Crystal	Method	Remark	n-SBH [eV]	p-SBH [eV]
Fe2P-type Pd2Si(10-10) contact to chalcopyrite CuBS2(110)	r2SCAN+rVV10 with HSE06 band edges	this method failed a lab check: a barrier's change between two metals on one substrate	1.51	1.23